Simulation summary

Crystal  Symmetry  Functional  Result
TlNbOBr4  C2  r²SCAN+rVV10  valence-band density-of-states effective mass 0.87 m_e; hole effective density of states (Nv) at room temperature 2e+19 cm⁻³; energy separation between the two highest valence bands 0.63 eV
SbAtBr2  C2/m  r²SCAN+rVV10  valence-band density-of-states effective mass 1.2 m_e; hole effective density of states (Nv) at room temperature 3.2e+19 cm⁻³; energy separation between the two highest valence bands 0.18 eV
LiHgCl3  Cmc21  r²SCAN+rVV10  valence-band density-of-states effective mass 3.7 m_e; hole effective density of states (Nv) at room temperature 1.8e+20 cm⁻³; energy separation between the two highest valence bands 0.00 eV
CuC3N3H4Cl  P-1  r²SCAN+rVV10  valence-band density-of-states effective mass 11 m_e; hole effective density of states (Nv) at room temperature 8.6e+20 cm⁻³; energy separation between the two highest valence bands 0.01 eV
TiSnO3  P21/m  r²SCAN+rVV10  valence-band density-of-states effective mass 2.1 m_e; hole effective density of states (Nv) at room temperature 7.6e+19 cm⁻³; energy separation between the two highest valence bands 0.90 eV
NbOCl2  C2/m  r²SCAN+rVV10  valence-band density-of-states effective mass 26 m_e; hole effective density of states (Nv) at room temperature 3.3e+21 cm⁻³; energy separation between the two highest valence bands 1.71 eV
BiMnO2Cl  P21/m  r²SCAN+U+rVV10  valence-band density-of-states effective mass 11 m_e; hole effective density of states (Nv) at room temperature 8.7e+20 cm⁻³; splitting between the top valence band and the next same-spin band 0.13 eV
CuMg2Cl6  C2/m  r²SCAN+rVV10  valence-band density-of-states effective mass 2.5 m_e; hole effective density of states (Nv) at room temperature 9.9e+19 cm⁻³; splitting between the top valence band and the next same-spin band 0.40 eV
ScSeAt  Pmmn  r²SCAN+rVV10  valence-band density-of-states effective mass 0.48 m_e; hole effective density of states (Nv) at room temperature 8.2e+18 cm⁻³; energy separation between the two highest valence bands 0.25 eV
AuSO4  P-1  r²SCAN+rVV10  valence-band density-of-states effective mass 5.0 m_e; hole effective density of states (Nv) at room temperature 2.8e+20 cm⁻³; energy separation between the two highest valence bands 0.69 eV
In2Sn2S5  C2/m  r²SCAN+rVV10  valence-band density-of-states effective mass 0.37 m_e; hole effective density of states (Nv) at room temperature 5.6e+18 cm⁻³; energy separation between the two highest valence bands 1.40 eV
Pb2(HF2)(PF6)F2  P-1  r²SCAN+rVV10  valence-band density-of-states effective mass 4.1 m_e; hole effective density of states (Nv) at room temperature 2.1e+20 cm⁻³; energy separation between the two highest valence bands 0.53 eV
Na2S·5H2O  Cmcm  r²SCAN+rVV10  valence-band density-of-states effective mass 10 m_e; hole effective density of states (Nv) at room temperature 8.4e+20 cm⁻³; energy separation between the two highest valence bands 0.00 eV
PaCl3  Cmcm  r²SCAN+rVV10  valence-band density-of-states effective mass 20 m_e; hole effective density of states (Nv) at room temperature 2.2e+21 cm⁻³; splitting between the top valence band and the next same-spin band 0.00 eV
Dy(IO3)3·2H2O  P-1  r²SCAN+rVV10  valence-band density-of-states effective mass 9.3 m_e; hole effective density of states (Nv) at room temperature 7.2e+20 cm⁻³; energy separation between the two highest valence bands 0.05 eV
CoTeCl  C2/m  r²SCAN+rVV10  valence-band density-of-states effective mass 10 m_e; hole effective density of states (Nv) at room temperature 8.2e+20 cm⁻³; energy separation between the two highest valence bands 0.19 eV